First-principles data

## YLuN2 (P4/mmm)
WC results
ΔH_mix relative to YN (Fm-3m) and LuN (Fm-3m): 15.08 meV per atom